Computed values

## polar orthorhombic (Pca21) ZrO2 with Sc on 3.12% of the cation sites and Ta on 3.12% of the cation sites, stress-free, one quasi-random Zr30ScTaO64 cell
r²SCAN results
remark: not checked against measurements
unit-cell dimension a: 5.280 Å
b-axis lattice constant: 5.064 Å
c-axis lattice constant: 5.091 Å